Computed values

Q: What does rev-vdW-DF2 give for P in place of one Ti atom 1.1 Å below the Si/Ti-terminated Ti5Si3(0001) surface (P relaxes off the site) (remark: not fully relaxed)?
A: The P z-coordinate relative to the top atoms of the clean slab (positive towards vacuum) is 0.73 Å, the off-site displacement of P is 1.86 Å, the P–Si NN distance is 2.39 Å, the Bader charge of the phosphorus atom is -0.98 e and the Δr_max (host atoms) is 0.24 Å.